Simulation summary

| formula | space group | method | remark | mixing energy relative to Ba₂HgO₂Br₂ and Ba₂HgS₂Br₂ in the C2/m structure [meV/atom] |
|---|---|---|---|---|
| Ba2 Br2 Hg1 O1 S1 | Cm, No. 8 | SevenNet-0 (machine-learned potential) | doubtful: the cell and its end members may not have kept one structure | 38.87 |